Simulation summary

We ran RPBE on rhombohedral SnGeSeTe in R3m and found that its calculated widest band gap in the vicinity of the Fermi level is 0.493 eV and its calculated electronic gap between occupied and empty levels is 0.493 eV.

We ran PBEsol on monoclinic NiCo₃Hf₆Si₆ in Cm and found that its cell volume per atom is 14.8 Å3/atom.

When C replacing N (C(N)) (next to 2 In and 4 Sc) in tetragonal InSc₂YN₄ in P4/mmm (1 of 16 replaced) is calculated with PBEsol (remark: doubtful), the total spin moment per cell is 0.136 μ_B and the maximum atom-resolved spin moment is 0.030 μ_B.

We ran RPBE on double perovskite cesium silver indium bromide and found that its cell volume per atom is 37.0 Å3/atom.

We ran RPBE on ZrSnTe in P4/nmm and found that its electronic DOS in a window of about ±0.4 eV centered on the Fermi energy is 0.273 states/eV per atom.

We ran HSE06@PBE on a (010) slab of monoclinic GaIn₃P₂As₂ in Cm (t_film = 4.2 Å) and found that its ionization potential (IP) is 5.64 eV.

When a neutral Se interstitial in NbWSe4 in P-6m2 (54-atom cell, from the pure elements) is calculated with PBE+D3(BJ), the E_f is 2.12 eV.

When a neutral Te vacancy (V(Te)) (site 4 of 4) in trigonal GeBi₄Te₇ in P3̄m1 (supercell of 36 atoms) is calculated with rVV10, the average outward displacement of the defect's nearest neighbors is -0.200 Å and the largest atomic shift in the host crystal is 0.206 Å.

When a (001) slab of m-zirconium oxide (t_film = 10.4 Å) is calculated with SevenNet-0 (machine-learned potential), the surface formation energy is 1.22 J/m2. Measurements on ZrO2 (monoclinic, P21/c) find a mean surface energy of 3.4 J/m² (surface enthalpy, anhydrous surface, averaged over facets, calorimetry on nanoparticles).

We ran r2SCAN on a (101̄1) slab of trigonal Mg₂CaSb₂ in P3̄m1 (t_film = 7.1 Å) and found that its avg. NN distance rNN is 2.815 Å, its extent of the slab's atomic coordinates along the surface normal is 6.649 Å and its closest atom–atom distance is 2.705 Å.

We ran WC on a (001) slab of B20 AlPt in P2₁3 (t_film = 9.8 Å) and found that its electron work function is 4.62 eV.

We ran PBEsol on a (112̄0) slab of alpha-germanium monotelluride in R3m (t_film = 6.2 Å) and found that its CBM depth below vacuum is 4.38 eV. Experiment gives GeTe (R3m) an electron affinity of 4.2 eV (2e+20 carriers per cm³, from Al-Al2O3-GeTe junction, tunnelling).

We ran PBE0@PBE on an isolated sheet of CdSbSe₃ and found that its CBM depth below vacuum is 4.07 eV.

When a (001) slab of cubic Al₁₂Mo in Im3̄ (t_film = 7.5 Å) is calculated with SevenNet-0 (machine-learned potential), the surface formation energy is 0.77 J/m2.

When a (112̄0) slab of rhombohedral lithium indium oxide in R3̄m (t_film = 7.9 Å) is calculated with r2SCAN (remark: doubtful: it includes the strain energy of another functional's geometry), the surface formation energy is 1.57 J/m2.

We ran PET-OMAD-S (machine-learned potential) on orthorhombic PdTiSi₂ in Pmn2₁ and found that its min. optical phonon freq. at Γ (imag. as negative) is 96.80 cm⁻¹.